{"formula": "orthorhombic RhAl6", "sg": "Cmcm, orthorhombic", "xc": "r²SCAN", "ε_2 at 0.5 eV excluding the intraband (Drude) term": 91, "ε_2 at 0.75 eV excluding the intraband (Drude) term": 70, "ε_2 at 1 eV excluding the intraband (Drude) term": 54, "ε_2 at 1.25 eV excluding the intraband (Drude) term": 53, "ε_2 at 1.5 eV excluding the intraband (Drude) term": 47, "ε_2 at 2 eV excluding the intraband (Drude) term": 39}
{"formula": "tetragonal LaCu2ZnGa", "sg": "I-4m2, tetragonal", "xc": "r²SCAN", "ε_2 at 3 eV excluding the intraband (Drude) term": 8.4, "ε_2 at 5 eV excluding the intraband (Drude) term": 6.8}
{"formula": "tetragonal ScMgRh5P2", "sg": "P4/mmm, tetragonal", "xc": "r²SCAN", "ε_2 at 3 eV excluding the intraband (Drude) term": 14, "ε_2 at 5 eV excluding the intraband (Drude) term": 5.2}
{"formula": "tetragonal Co5Zn2GaB2", "sg": "P4/mbm, tetragonal", "xc": "r²SCAN", "ε_2 at 0.5 eV excluding the intraband (Drude) term": 55, "ε_2 at 0.75 eV excluding the intraband (Drude) term": 36, "ε_2 at 1 eV excluding the intraband (Drude) term": 25, "ε_2 at 1.25 eV excluding the intraband (Drude) term": 22, "ε_2 at 1.5 eV excluding the intraband (Drude) term": 25, "ε_2 at 2 eV excluding the intraband (Drude) term": 18}
{"formula": "Zr7As2P2", "sg": "Imm2", "xc": "r²SCAN", "ε_2 at 0.5 eV excluding the intraband (Drude) term": 63, "ε_2 at 0.75 eV excluding the intraband (Drude) term": 46, "ε_2 at 1 eV excluding the intraband (Drude) term": 30, "ε_2 at 1.25 eV excluding the intraband (Drude) term": 25, "ε_2 at 1.5 eV excluding the intraband (Drude) term": 24, "ε_2 at 2 eV excluding the intraband (Drude) term": 16}
{"formula": "orthorhombic Sr2AuZn3", "sg": "Fmmm, orthorhombic", "xc": "r²SCAN", "ε_2 at 0.5 eV excluding the intraband (Drude) term": 63, "ε_2 at 0.75 eV excluding the intraband (Drude) term": 26, "ε_2 at 1 eV excluding the intraband (Drude) term": 12, "ε_2 at 1.25 eV excluding the intraband (Drude) term": 15, "ε_2 at 1.5 eV excluding the intraband (Drude) term": 17, "ε_2 at 2 eV excluding the intraband (Drude) term": 8.9}
{"formula": "Ca2Zn2Al3", "sg": "C2/m", "xc": "r²SCAN", "ε_2 at 0.5 eV excluding the intraband (Drude) term": 74, "ε_2 at 0.75 eV excluding the intraband (Drude) term": 41, "ε_2 at 1 eV excluding the intraband (Drude) term": 27, "ε_2 at 1.25 eV excluding the intraband (Drude) term": 25, "ε_2 at 1.5 eV excluding the intraband (Drude) term": 24, "ε_2 at 2 eV excluding the intraband (Drude) term": 23}
{"formula": "monoclinic CrReO4", "sg": "C2/m, monoclinic", "xc": "r2SCAN+U", "ε_2 at 0.5 eV excluding the intraband (Drude) term": 5.1, "ε_2 at 0.75 eV excluding the intraband (Drude) term": 5.9, "ε_2 at 1 eV excluding the intraband (Drude) term": 5.2, "ε_2 at 1.25 eV excluding the intraband (Drude) term": 4.7, "ε_2 at 1.5 eV excluding the intraband (Drude) term": 5.3, "ε_2 at 2 eV excluding the intraband (Drude) term": 7.7}